DFT results

At the r²SCAN ΔSCF on r²SCAN+rVV10 geometries level, a surface S atom (bonded to Zn, and to Ti of the adsorbate; accepting 2 H bonds from S; 0.1 Å below the adsorbate-free surface's top heavy atom) beside the adsorbed product of the step S-H* + TiCl4 → S-TiCl3* + HCl on zb-ZnS(110) with one H<sub>2</sub>S per outermost Zn, 1/3 dissociated into SH + H (at a coverage of 0.82/nm²) (remark: its lab check passed, but had no case like this; the surface is metastable, as it has a lower form; the product may have lower forms) shows a S 2p3/2 binding energy (referenced to the vacuum level of the adsorbate-free surface, calibrated to one measured line) of 166.28 eV, a S 2p3/2 core-level shift with respect to the substrate line of -0.09 eV, an initial-state term of ΔE<sub>B</sub>(S 2p3/2) relative to the substrate line of -0.28 eV and a final-state term of ΔE<sub>B</sub>(S 2p3/2) relative to the substrate peak of 0.19 eV.